Ta diffusion along the (11-22)[1-100] symmetric tilt grain boundary in hcp Ru was studied in PBEsol (remark: the same calculation in r2SCAN missed its lab check), where its activation energy including any defect formation (along [1-100]) equals 4.51 eV, its activation energy including any defect formation (along [11-2-3]) equals 3.91 eV, its activation energy in the easiest direction minus the bulk's equals -1.45 eV and its activation energy in the easiest direction minus the bulk's, plus the segregation energy equals -1.82 eV.

Within r²SCAN, the (10-11) surface plane of Bi (R-3m) (A7 structure, 18.7 Å slab, vicinal (stepped) face in a 9.06 Å by 9.80 Å cell with 62° included angle, one of the two slab surfaces, Bi atom 1.49 Å deep relative to the outermost atom) (remark: may depend on the slab's thickness) is found to have a Bader charge of -0.01 e and a shortest Bi-Bi distance of 3.026 Å.

Interstitial Cd in ZrN (Fm-3m) was studied in r²SCAN (remark: not checked against measurements; it pushes an atom of N off its site), where its solution energy (against bulk Cd) equals 11.60 eV.

interstitial H in the SiO2/Si(001) interface region (0.5 Å inside the Si at interface 1, bonds to 2 Si in the +1 charge state and to 1 Si in the -1 charge state, Fermi level at Si VBM, against molecular H2) was studied in HISS (remark: one site in one model; not checked against measurements), where its formation energy (charge 0) equals 1.35 eV.